DFT results

## Mn-doped Σ3 (111)[1-10] coherent twin grain boundary of fcc Ir, sitting substitutionally on Ir positions, solute excess counted as 1.3 solute atoms per nm²
r2SCAN results
d_min(Mn-Ir): 2.71 Å
manganese solute charge by Bader partitioning: 1.00 e
GB expansion along the plane normal, referenced to the clean GB: -0.01 Å
Mn dopant magnetic moment: 3.47 Bohr magnetons